{"formula": "Si2 adsorbed on the Ni/Si-terminated NiSi(111) surface", "xc": "rev-vdW-DF2", "remark": "an adsorbate's atoms are at most weakly bonded to each other", "shortest bond from adsorbate Si to surface Si [Å]": 2.38, "shortest bond from adsorbate Si to surface Ni [Å]": 2.50, "Si-Si bond length within the adsorbate [Å]": 2.88}
{"formula": "bare W(110)", "case": "methoxo(methyl)bis(methylcyclopentadienyl)hafnium adsorbed on a full inhibitor layer of pyridine (bound by pyridine → C5H4N* + ½ H2; 4.7 per nm²), less one molecule per cell,, 1.48 nm² cell", "xc": "transition-state theory on rev-vdW-DF2//r2SCAN+rVV10", "remark": "not checked against measurements; the reference layer relaxed to a lower form; with estimated vibrations", "Arrhenius activation energy of molecular desorption (250 °C) [eV]": 0.76, "log10 of the rate constant of molecular desorption in s⁻¹ (150 °C)": 9.7, "log10 of the rate constant of molecular desorption in s⁻¹ (250 °C)": 11.5, "log10 of the rate constant of molecular desorption in s⁻¹ (350 °C)": 12.6}
{"formula": "D022 tantalum trialuminide", "case": "(111) surface orientation, [1-10] transport direction, no grain boundaries, purely diffuse surface scattering, D0_22-ordered tetragonal phase", "xc": "r2SCAN + a Boltzmann size-effect model", "remark": "not checked against measurements; its bulk resistivity comes from a calculation that missed its lab check", "square-wire resistivity at 295 K (5 nm wide) [μΩ cm]": 130, "square-wire resistivity at 295 K (10 nm wide) [μΩ cm]": 78.9, "square-wire resistivity at 295 K (20 nm wide) [μΩ cm]": 52.0}
{"formula": "LuNi2Ge2", "sg": "I4/mmm, No. 139", "xc": "hybrid DFT (HSE06)", "remark": "not checked against measurements", "product ρλ of resistivity and mean free path (constant mean free path, along a) [×10⁻¹⁶ Ω m²]": 12.4, "product ρλ of resistivity and mean free path (constant mean free path, along c) [×10⁻¹⁶ Ω m²]": 8.00, "product ρλ of resistivity and mean free path (constant mean free path, averaged over directions) [×10⁻¹⁶ Ω m²]": 10.5}
{"formula": "amorphous InGaZnO4", "case": "Ga atom (bonded to 4 O; 3.35 Å from the defect) at an O vacancy holding one H (charge -1; as H on metal; the missing O was bonded to 2 In and 1 Zn; nearest metals In at 1.9 Å, Zn at 2.2 Å, In at 2.2 Å, Ga at 3.3 Å and Ga at 3.6 Å)", "xc": "LAK on r2SCAN geometries", "remark": "such values missed their lab check; a learned potential made the glass; it may ionize in a larger cell; metals trap two of the electrons, and in HSE06 such forms are almost never as stable as charge +1; includes a lasting rearrangement of the glass", "quadrupole coupling C_Q of ⁷¹Ga [MHz]": -11.4}
{"formula": "gaseous aniline", "xc": "B2GP-PLYP-D3(BJ)//ωB97X-D3(BJ)", "vertical ionization energy [eV]": 7.99, "adiabatic ionization energy [eV]": 7.68}
{"formula": "breakdown of CH3CH(CH3)NC(CH3)(O)NCH(CH3)CH3 already adsorbed on copper (111) into CH3CH(CH3)NC(CH3)O* and CH3CH(CH3)N*", "xc": "harmonic transition-state theory on RPBE//rev-vdW-DF2", "log10 of the forward rate constant in s⁻¹ (200 °C)": 10.4, "log10 of the forward rate constant in s⁻¹ (300 °C)": 10.8, "log10 of the forward rate constant in s⁻¹ (400 °C)": 11.2, "log10 of the backward rate constant in s⁻¹ (300 °C, per site at unit coverages)": -11.1}
{"formula": "OH-terminated α-cristobalite SiO2(101) bearing 4.9 single Si–OH groups per square nanometer", "case": "surface O atom (bonded to Si, and to Mo of the adsorbate; 0.3 Å below the adsorbate-free surface's top heavy atom) beside the adsorbed product of the step O-MoCl4* + AlMe3 → O-MoMeCl3* + AlMe2Cl (earlier: MoCl5 binds at O-H and loses Cl as HCl), θ = 0.61 nm⁻²", "xc": "r2SCAN+rVV10", "remark": "the product may have lower forms", "bond length O-Si [Å]": 1.67, "bond length O-Mo (to the adsorbate) [Å]": 1.80}
{"formula": "H2/Si(100)-(2×1)-F (one F bonded to each dimer atom)", "case": "molecular adsorption, coverage 0.85 nm⁻²", "xc": "rev-vdW-DF2//r2SCAN+rVV10", "remark": "not checked against measurements", "adsorption energy (negative if bound) [eV]": -0.07}
{"formula": "intermediate minimum along the reaction coordinate for Si–Ge scission by HF in the water-solvated SiGe model cluster Si(GeH3)2F-GeH3", "case": "3 further explicit waters, etchant at 1 mol/L, associative path; at this point: adduct", "xc": "B3LYP-D4/C-PCM", "Si-Ge distance (bond to the leaving group) [Å]": 2.397}
{"formula": "gas-phase dissociative ionization e⁻ + ZrF4(SMe2) → ZrF3(SMe2)⁺ + F + 2 e⁻", "xc": "PBE0-D3(BJ)//ωB97X-D3(BJ)", "remark": "not checked against measurements", "thermochemical threshold energy at 0 K [eV]": 12.37}
{"formula": "the aqueous cleavage of the B-O bond of B(OH)2-OB(OH)2 (a cluster model of B2O3) by water", "case": "3 further explicit waters, in pure water, associative path", "xc": "LC-ωPBE-D3(BJ)/SMD//B3LYP-D4", "remark": "this method missed its lab check", "Gibbs energy barrier at 25 °C (largest rise from the reactants or any minimum reached first) [kJ/mol]": 49.0, "log10 of the Eyring rate per bond in s⁻¹ (25 °C, in pure water)": 4.2}
{"formula": "polar Pca2₁ phase of ZrO2 with 9.38 cat.% Mg and compensating vacancies on 4.69% of O sites", "case": "unstressed, disorder represented by a single Zr29Mg3O61 quasirandom cell", "xc": "hybrid DFT (HSE06)", "remark": "not checked against measurements; a more distorted form of the stress-free polar phase is lower", "lattice constant a [Å]": 5.214, "lattice constant b [Å]": 5.075, "lattice constant c [Å]": 5.084}
{"formula": "antimony adatom on a free-standing trigonal-prismatic (2H) WS2 monolayer", "xc": "rev-vdW-DF2", "remark": "such values missed their lab check", "transition level above valence band (+1/0) [eV]": 0.43, "transition level below conduction band (+1/0) [eV]": 1.44, "transition level relative to the vacuum level (+1/0) [eV]": -5.50, "transition level above valence band (0/-1) [eV]": 1.76, "transition level below conduction band (0/-1) [eV]": 0.11, "transition level relative to the vacuum level (0/-1) [eV]": -4.17}
{"formula": "reaction Ru(C2H5)Cp(CO)2* → RuCp(CO)2* + C2H5* on Ru(0001) precovered with 10.1 O per nm²", "case": "in-plane cell area 1.59 nm²", "xc": "harmonic transition-state theory on r2SCAN+rVV10//rev-vdW-DF2", "remark": "the same calculation in rev-vdW-DF2 missed its lab check on clean surfaces' barriers; may be too fast, as any rise to the separated fragments isn't counted", "log10 of the forward rate constant in s⁻¹ (200 °C)": 2.8, "log10 of the forward rate constant in s⁻¹ (300 °C)": 4.8, "log10 of the forward rate constant in s⁻¹ (400 °C)": 6.2}
{"formula": "the aqueous cleavage of the Si-O bond of Si(CH3)3-OSiH3 (a cluster model of a low-k organosilicate) by NH3", "case": "3 further explicit waters, etchant at 1 mol/L, associative path", "xc": "r2SCAN-D4/SMD//B3LYP-D4", "remark": "this method missed its lab check", "Gibbs energy of the reactant complex relative to the separated reactants (25 °C) [kJ/mol]": 31.6, "Gibbs energy of the intermediate relative to the separated reactants (adduct, 25 °C) [kJ/mol]": 76.8, "Gibbs energy of the second transition state relative to the separated reactants (Si-O breaks, 25 °C) [kJ/mol]": 106.3, "Gibbs energy of the product complex relative to the separated reactants (25 °C) [kJ/mol]": 74.9}
{"formula": "an isolated pair of neutral S and Cr atoms", "case": "lowest electronic state found, relative to the separate atoms", "xc": "scalar-relativistic LDA", "remark": "not checked against measurements", "interaction energy (0.5 Å apart) [eV]": 795.3, "interaction energy (0.6 Å apart) [eV]": 467.1, "interaction energy (0.7 Å apart) [eV]": 285.5, "interaction energy (0.8 Å apart) [eV]": 169.2, "interaction energy (0.9 Å apart) [eV]": 99.45, "interaction energy (1 Å apart) [eV]": 60.38}
{"formula": "isolated Br⁰–Ba⁰ atom pair", "case": "lowest-energy state found, separate α and β spatial orbitals", "xc": "scalar-relativistic r2SCAN", "expectation value of S² (0.7 Å apart)": 1.31, "expectation value of S² (0.8 Å apart)": 0.75, "expectation value of S² (0.9 Å apart)": 0.75, "expectation value of S² (1 Å apart)": 0.75, "expectation value of S² (1.1 Å apart)": 1.25, "expectation value of S² (1.2 Å apart)": 3.76}
{"formula": "EtCpH* → EtCp* + H* on the Ir(211) surface", "case": "EtCpH: 1-ethylcyclopentadiene", "xc": "RPBE//rev-vdW-DF2", "remark": "not checked against measurements", "reaction energy (each species adsorbed separately) [eV]": -0.21}
{"formula": "the gas-phase dissociative electron attachment e⁻ + MnOCl2 → MnOCl⁻ + Cl", "xc": "ωB97M-V//ωB97X-D3(BJ)", "remark": "not checked against measurements; the double hybrid and the other functionals disagree", "thermochemical threshold energy at 0 K [eV]": 0.10}
{"formula": "electron-impact dissociative attachment of SiHClBr gas forming SiHCl and Br⁻", "xc": "PBE0-D3(BJ)//ωB97X-D3(BJ)", "remark": "not checked against measurements", "thermochemical threshold energy at 0 K [eV]": -0.40}
{"formula": "formation of the CF2I⁺/H⁻ ion pair in electron collisions with free CHF2I molecules", "xc": "r2SCAN-D4//ωB97X-D3(BJ)", "remark": "not checked against measurements", "thermochemical threshold energy at 0 K [eV]": 11.42}
{"formula": "a rearranged form of bare monoclinic HfO2(001), after adsorbing 11.4 HF per nm²", "case": "1.05 nm² cell", "xc": "r2SCAN+rVV10", "remark": "a rebuilt layer, which a real surface needn't reach", "mean Bader charge before the modification (surface O bonded to 1 H of the added atoms) [e]": -1.25, "mean Bader charge after the modification (surface O bonded to 1 H of the added atoms) [e]": -1.25, "mean length of the intact back bonds to Hf before the modification (surface O bonded to 1 H of the added atoms) [Å]": 1.955, "mean length of the intact back bonds to Hf after the modification (surface O bonded to 1 H of the added atoms) [Å]": 2.070}
{"formula": "PF3(ads) on hex. MoSi2(10-11) (Si-term.)", "xc": "rev-vdW-DF2", "shortest bond from adsorbate P to surface Mo [Å]": 2.37, "longest F-P bond length within the adsorbate [Å]": 1.60}
{"formula": "reaction AlHI(a) → AlI(a) + H(a) on Al-terminated γ-TiAl(110)", "xc": "r2SCAN+rVV10//rev-vdW-DF2", "remark": "this method puts whole depositions too far uphill; the slab's lower magnetic state isn't used", "reaction energy (each species adsorbed separately) [eV]": -0.55}
{"formula": "the aqueous equilibrium [Pt(OH)4(H2O)2] ⇌ [Pt(OH)5(H2O)]⁻ + H⁺", "xc": "PBE0-D3(BJ)/SMD//B3LYP-D4 with 12 explicit outer waters", "remark": "the same calculation in ωB97M-V/SMD missed its lab check; the method's mean absolute error on like measurements is 2.2 log units", "pKa at 25 °C": 4.3}
{"formula": "C54 titanium disilicide", "case": "vacancy-assisted diffusion of substitutional gallium on titanium sites, path: the lowest for long-range travel along one line", "xc": "DFT (r2SCAN)", "remark": "not checked against measurements", "lowest principal value of the saddle's elastic dipole less the ground state's orientation average (positive if it expands the crystal) [eV]": 1.7, "middle principal value of the saddle's elastic dipole less the ground state's orientation average (positive if it expands the crystal) [eV]": 13.1, "highest principal value of the saddle's elastic dipole less the ground state's orientation average (positive if it expands the crystal) [eV]": 20.2}
{"formula": "magnesium oxide", "case": "hydrogen at the oxygen position (H_O), N_defect = 1e20 cm^-3, charge state +1, free-carrier scattering omitted", "xc": "HSE06 (partly with r2SCAN force constants) + T-matrix and Boltzmann transport", "remark": "the same calculation in r2SCAN missed its lab check on dopants that give free carriers; the defect's scattering is probably a little low", "reduction of the lattice thermal conductivity at 300 K [%]": 9.7, "added thermal resistivity at 300 K [m K/kW]": 2.0}
{"formula": "amorphous Si3N4 with 4.3 NH2 and 4.3 NH per nm²", "case": "reaction N-H* + HfCl4 → N-HfCl3* + HCl at a full inhibitor layer of benzoic acid (bound by PhCOOH + NH2* → C7H5O2* + NH3; 4.3 per nm²), less one molecule per cell,, 1.16 nm² cell, gas at 10 Pa", "xc": "transition-state theory on optB88-vdW//r2SCAN+rVV10", "remark": "not checked against measurements; its edge-sharing tetrahedra may be unusually reactive; one patch of a glass that a learned potential made; the slab has a lower form; with estimated vibrations", "Arrhenius activation energy of the reaction from the adsorbed state (250 °C) [eV]": 1.62, "log10 of the rate constant of the reaction from the adsorbed state in s⁻¹ (250 °C)": -4.9, "log10 of the reverse rate constant in s⁻¹ (250 °C)": 11.0, "log10 of the reaction probability per collision (250 °C)": -15.1}
{"formula": "Σ9 (114)[1-10] symmetric tilt grain boundary in bcc Mo", "case": "0 K tensile test along the GB normal without lateral cell relaxation, 450 eV cutoff, 36-site bicrystal with a minimum width of 4.5 Å and a boundary every 14 Å", "xc": "DFT (PBEsol)", "remark": "not checked against measurements; usually a few % past an instability", "ideal tensile strength (the highest normal stress) [GPa]": 29.6}
{"formula": "Sr3In11", "sg": "Immm, No. 71", "case": "crystal structure from r²SCAN, cell edges a, b, c in order of increasing length", "xc": "HSE06 + Boltzmann transport with a constant mean free path", "remark": "not checked against measurements", "transverse orbital magnetoresistance Δρ/ρ (averaged over three axes, with field times mean free path at 100 T nm) [%]": 6.1, "transverse orbital magnetoresistance Δρ/ρ (averaged over three axes, with field times mean free path at 1000 T nm) [%]": 110, "longitudinal orbital magnetoresistance Δρ/ρ (averaged over three axes, with field times mean free path at 100 T nm) [%]": 3.3, "longitudinal orbital magnetoresistance Δρ/ρ (averaged over three axes, with field times mean free path at 1000 T nm) [%]": 42}
{"formula": "an isolated pair of neutral Ga and Te atoms", "case": "lowest electronic state found, the interaction energy over the bare nuclei's repulsion", "xc": "scalar-relativistic r2SCAN", "remark": "not checked against measurements; the basis may hold a barely bound electron too tightly", "screening function (0.4 Å apart)": 0.0796}